First-principles data

## Mg₂ZnBi₂ (P3m1)
PET-MAD-S 1.6 (machine-learned potential) results
remark: without LO-TO splitting
highest Γ-point phonon frequency: 255 cm-1

## Sc₂MnRu₂Sn (C2/m)
HSE06 results
volume: 17 Å³ per atom

## NaGaGeSe₃S (P1)
PET-OMAD-S (machine-learned potential) results
bulk modulus B: 22 GPa

## ScAlO₃ (R3c)
r2SCAN results
formation energy: -3.6 eV atom⁻¹

## Cs3Rb3Au4I2 (C2/m)
PBEsol results
mean high-frequency relative permittivity: 3.530
isotropically averaged refractive index n(λ → ∞): 1.879

## 1T-SnSe2 (P-3m1), +1.5% uniaxial strain along [11-20]
PET-OMat-S+D3(BJ) (machine-learned potential) results
remark: without LO-TO splitting
highest Γ-point phonon frequency: 235 cm-1

## FeB-type HfSi, +0.5% equibiaxial strain in (100)
LAK results
DOS near EF (about ±0.2 eV): 0.197 states/eV per atom

## IrSbTe (Pca2₁)
HSE06 results
calculated VBM–CBM gap: 1.1 eV